Calculated properties

PBEsol predicts that Li2PdO2 (Immm, #71) (-1.5% uniaxial strain parallel to [010]) has a low-frequency dielectric constant of 12.1. PBE predicts that Na3As-type Rb3As (P63/mmc) (+2% biaxial strain in the (0001) plane, other dimensions held) (remark: without LO-TO splitting) has a highest optical phonon frequency at Γ of 96 1/cm. rSCAN gives face-centered cubic Pt a bulk elastic modulus of 272 GPa. Measurements on it find a bulk modulus of 277 GPa (298 K). HSE06 gives a 2D form of ZnLu2S4 a calculated band gap of 0.60 eV. PET-OMat-S (machine-learned potential) predicts that LuTaP2Cl2 (R-3m) has a volume of 21.4 Å³/atom. PET-OMat-S+D3(BJ) (machine-learned potential) gives Cd2BeSeTe2 (P3m1, #156) (remark: without LO-TO splitting) a highest optical phonon frequency at Γ of 518 1/cm. PET-OMAD-S (machine-learned potential) gives Ti4B3C (Pm, #6) (+0.8% biaxial strain parallel to (001)) an E(ε) − E(0) of 1.945 meV/atom and an average in-plane stress (tensile positive) of 3.836 GPa. PBEsol predicts that MnCoPdNi (Pmm2, #25) (+0.75% biaxial strain parallel to (100)) has a density of states within about 0.2 eV of the Fermi energy of 0.825 states/eV per atom, an average band velocity magnitude at EF of 2.783 10⁵ m/s, a spin polarization near EF of -39.29 %, a largest single-site spin moment (m_max) of 3.253 μ_B, an E(ε) − E(0) of 1.608 meV/atom and an average in-plane stress (tensile positive) of 2.844 GPa.